Compound & Symmetry & System & Method & Remark & Result & expt. \\
\hline
Ir2Ni & P-3m1 & - & PBEsol+SOC & - & N(E) within ~0.4 eV of E$_{F}$ 1.342 states/eV per atom; maximum local spin moment 0.069 μB; largest magnitude of the atomic orbital moment μ$_{L}$ 0.008 μB & - \\
Na2GeN2 & I4/mmm & -1.5% biaxial strain in the (100) plane & SOGGA & - & energy difference ΔE with respect to the unstrained lattice 2.961 meV atom⁻¹; mean in-plane stress (negative in compression) -1.909 GPa & - \\
orthorhombic CaRbCsFI$_{3}$ & Imm2 & - & MS2 & doubtful: it includes the strain energy of another functional's geometry & ΔE$_{f}$ -2.16 eV atom⁻¹ & - \\
tetragonal Mo$_{2}$LaSi$_{2}$C & P4/mmm & - & DFT (LDA) & - & ΔE$_{f}$ -0.48 eV atom⁻¹ & - \\
HBr phase III & - & - & PET-MAD-S 1.6+D3(BJ) (machine-learned potential) & - & lowest zone-center optical phonon frequency (negative if imaginary) 39.70 cm^-1 & - \\
tetragonal SnHgNa$_{2}$S$_{4}$ & I$\bar{4}$ & - & DFT-PBEsol & - & density 3.849 g/cm³; average distance from each atom to its closest neighbor 2.512 Å; unit-cell edge length a 6.411 Å; c 10.36 Å; average nearest-neighbor distance around S (CN = 4) 2.618 Å & - \\
hexagonal IrRu$_{3}$ & P6$_{3}$/mmc & - & DFT-HSE06 & - & calculated band-gap energy 0.00 eV & - \\
rhombohedral FeBiO$_{3}$ & R3c & - & LAK & - & maximum local spin moment 4.021 μB & ordered moment 3.8 μB (for Fe, approximate) \\